Computed values

Calculations on a vacancy of Sn in rutile SnO2 (P42/mnm) (in its lowest form at each charge) with HSE06 (remark: the same atoms are lower as another defect; a doubtful state; the spin is unsure; not checked against measurements) yield a change in formation energy at a hydrostatic volume change of -1.5% (charge 0) of 83 meV, a change in formation energy at a hydrostatic volume change of +1.5% (charge 0) of -112 meV, a change in formation energy at -2% biaxial strain in the (001) plane (charge 0) of 50 meV, a change in formation energy at +2% biaxial strain in the (001) plane (charge 0) of -230 meV, a change in formation energy at -1% strain under uniaxial stress along [100] in the most favourable orientation (charge 0) of -22 meV and a change in formation energy at +1% strain under uniaxial stress along [100] in the most favourable orientation (charge 0) of -52 meV.

With HSE06 ΔSCF on r²SCAN+rVV10 geometries, we obtain for a C atom (in a molecule with no bond to the surface; bonded to H and 2 N; C-N 1.32 to 1.36 Å) of intact adsorbed 1,2,4-triazole on (101) surface of α-cristobalite SiO$_2$ with a single-silanol density of 4.9 nm⁻² (0.61 nm⁻² coverage) (remark: its lab check passed, but had no case like this) a core-level C 1s binding energy (from the vacuum level of the adsorbate-free surface, calibrated to one measured line) of 292.63 eV.

Calculations on bis(cyclopentadienyl)dihydridomolybdenum adsorbed on a full inhibitor layer of aniline (bound by aniline + OH* → C6H6N* + H2O; 4.5 per nm²), less one molecule per cell, on a-Al$_2$O$_3$ (7.2 OH/nm²) (1.11 nm² of surface per supercell) with optB88-vdW//r²SCAN+rVV10 (remark: not checked against measurements; one patch of a glass that a learned potential made; the slab has a lower form) yield a molecular adsorption energy (negative if bound) of -0.83 eV.

Calculations on the gas-phase dissociative electron attachment e⁻ + RuClBr → RuCl⁻ + Br with r²SCAN-D4//ωB97X-D3(BJ) (remark: not checked against measurements) yield a thermochemical threshold energy at 0 K of 2.18 eV.

Calculations on interstitial Al ($\mathrm{Al_{i}}$) diffusion in W$_2$C (#162) with RPBE on r²SCAN geometries (remark: not checked against measurements) yield a migration barrier (within the (001) plane) of 0.98 eV, a migration barrier (in all three dimensions) of 2.15 eV and a solution energy at the highest saddle (against bulk Al) of 5.65 eV.

With r²SCAN+rVV10 on rev-vdW-DF2 geometries, we obtain for an ordered monolayer of the thiol C10H5F17S (R-SH → RS* + ½ H2, R = 1H,1H,2H,2H-perfluorodecyl) on bare Ag(111) (2.78 molecules per nm², 1 per cell) (remark: not checked against measurements; without the metal adatoms that real thiolates bind) a reaction energy per molecule (from the uncoated surface and the gas, negative if favourable) of -1.74 eV.

Calculations on gaseous TaFCl2 (name: dichlorofluorotantalum) with ωB97M-V//ωB97X-D3(BJ) (remark: a ground state's spin is unsure; spin-contaminated) yield a change in the cation's energy on relaxing from the neutral's geometry of -0.12 eV and a change in the anion's energy on relaxing from the neutral's geometry of -0.14 eV.

Calculations on CH$_3$F* → CH$_3$* + F* on Al/Rh-terminated RhAl(110) with harmonic transition-state theory on RPBE//rev-vdW-DF2 yield a log10 of the backward rate constant in s⁻¹ (300 °C, per site at unit coverages) of -1.1 and a log10 of the reaction probability per collision from the gas (300 °C) of -8.9.